First-principles data

Formula & Case & Functional & Remark & Result \\
\hline
polar Pca2₁ Hf$_{0.5}$Zr$_{0.5}$O$_2$ containing Sr on 6.25% of cation sites together with compensating O-site vacancies on 3.12% of O sites & cell relaxed to zero stress, single Hf$_{15}$Zr$_{15}$Sr$_2$O$_{62}$ SQS, lowest-energy polarization inversion path found with no imposed uniformity, 32 f.u. & DFT (PBEsol) & not checked against measurements & polarization reversal barrier 25.1 meV per formula unit \\
polar orthorhombic (space group No. 29) HfO$_2$ co-substituted with La (6.25% of cation sites) and Y (6.25% of cation sites) plus compensating O-site vacancies (3.12% of O sites) & σ = 0, Hf$_{28}$La$_2$Y$_2$O$_{62}$ SQS (one configuration), homogeneous P reversal through Pbcm, O anions traversing the metal planes & DFT (PBEsol) & not checked against measurements & polarization reversal barrier 163.5 meV per formula unit; energy offset of the reversed-polarization state from the starting state, without dopant migration -1.2 meV per formula unit; P$_s$ = ΔP/2 along the c axis 71.0 μC/cm2 \\
polar Pca2₁ Hf$_{0.5}$Zr$_{0.5}$O$_2$ containing Yb on 12.5% of cation sites together with compensating O-site vacancies on 3.12% of O sites & fully relaxed at zero stress, one Hf$_{14}$Zr$_{14}$Yb$_4$O$_{62}$ special quasirandom structure, uniform switching path that exchanges the polar and spacer layers & HSE06 on r2SCAN+rVV10 geometries & not checked against measurements & polarization reversal barrier 38.0 meV per formula unit \\
cation–anion codoped Pca2₁ HfO$_2$ (Nb on 6.25% of cation sites, N on 3.12% of anion sites) & fully relaxed at zero stress, one Hf$_{30}$Nb$_2$O$_{62}$N$_2$ special quasirandom structure, uniform switching path that exchanges the polar and spacer layers & DFT-LDA & not checked against measurements & polarization reversal barrier 126.0 meV per formula unit; energy offset of the reversed-polarization state from the starting state, without dopant migration 3.4 meV per formula unit; P$_s$ = ΔP/2 along the c axis 58.1 μC/cm2 \\
wz-AlN:Zn,Ta with 16.7% Zn and 8.33% Ta as percentages of all cation sites & cell relaxed to zero stress, single Al$_{36}$Zn$_8$Ta$_4$N$_{48}$ SQS, lowest-energy polarization inversion path found with no imposed uniformity, 48 f.u. & r2SCAN+rVV10 & not checked against measurements & polarization reversal barrier 82.4 meV per formula unit \\
wurtzite-type GaN with scandium substituted on 50% of the cation sites & (0001) film, biaxial strain ε = -2%, one Ga$_{24}$Sc$_{24}$N$_{48}$ quasirandom cell, lowest-lying unconstrained +P to −P path found, 48 f.u. & r2SCAN+rVV10 & not checked against measurements & polarization reversal barrier 78.6 meV per formula unit \\
polar orthorhombic (Pca21) ZrO2 with Sc on 6.25% of the cation sites and compensating vacancies on 1.56% of the O sites & (001) film at 0% biaxial strain, one quasi-random Zr30Sc2O63 cell, uniform polarization reversal through the tetragonal structure & DFT (r2SCAN) & not checked against measurements & polarization reversal barrier 32.2 meV per formula unit; energy offset of the reversed-polarization state from the starting state, without dopant migration 4.5 meV per formula unit; P$_s$ = ΔP/2 along the c axis 47.8 μC/cm2 \\
polar orthorhombic (space group No. 29, Pca2_1) Hf$_{0.5}$Zr$_{0.5}$O$_2$ containing Nb on 12.5% of cation sites and compensating cation-site vacancies on 3.12% of cation sites & fully relaxed at zero stress, one Zr$_{14}$Hf$_{13}$Nb$_4$O$_{64}$ special quasirandom structure, uniform switching path that exchanges the polar and spacer layers & DFT (PBEsol) & not checked against measurements & polarization reversal barrier 55.4 meV per formula unit; energy offset of the reversed-polarization state from the starting state, without dopant migration 10.1 meV per formula unit; P$_s$ = ΔP/2 along the c axis 57.1 μC/cm2 \\